DFT results

1. WC-type niobium nitride: LAK density of states within about 0.4 eV of the Fermi level 0.106 states/eV per atom
2. Yb2GdIn3 intermetallic in P-3m1: GGA-PBEsol (remark: doubtful) density of states within about 0.4 eV of the Fermi level 3.929 states/eV per atom, spin polarisation near the Fermi level -11.95 %
3. strontium rhodium aluminum silicide (SrRhAl4Si2) in P4/mmm, Al-site Ga, 1 in 16: HSE density of states within about 0.4 eV of the Fermi level 0.183 states/eV per atom
4. zirconium titanium carbide (ZrTi3C2) in P-3m1: r2SCAN+D3(BJ)-ATM density of states within about 0.4 eV of the Fermi level 0.770 states/eV per atom
5. Ti3PtC2 in P63/mmc, N substituting for C, 1 in 16: HISS density of states within about 0.4 eV of the Fermi level 0.350 states/eV per atom
6. Pd4In3Al intermetallic in R3, In-site Zn, 1 in 12: HISS density of states within about 0.4 eV of the Fermi level 0.278 states/eV per atom
7. silver, substitutional Ru atom, 1 in 27: HSEsol (remark: doubtful) density of states within about 0.4 eV of the Fermi level 0.275 states/eV per atom
8. niobium sulfide (Nb3S) in Pm-3n: revTPSS density of states within about 0.4 eV of the Fermi level 0.552 states/eV per atom
9. orthorhombic dicobalt silicide, Si-site Au, 1 in 8: HSE (remark: doubtful: the cells may be in different spin or electronic states, so their differences needn't come from the stated change) density of states within about 0.4 eV of the Fermi level 0.212 states/eV per atom, spin polarisation near the Fermi level 7.86 %, net spin moment of the cell 21.58 μB, largest spin moment on one atom 2.002 μB
10. Y2PdAs2 in P63mc, Pt substituting for Pd, 1 in 8: AM05 (remark: doubtful) density of states within about 0.4 eV of the Fermi level 0.243 states/eV per atom
11. Au5Sn intermetallic in R32, Au-site Mn (next to 9 Au and 3 Sn), 1 in 20: HSE (remark: doubtful) density of states within about 0.4 eV of the Fermi level 0.210 states/eV per atom, net spin moment of the cell 4.986 μB
12. Nb2CN in Cmc21, S substituting for N, 1 in 8: r2SCAN-L density of states within about 0.4 eV of the Fermi level 0.510 states/eV per atom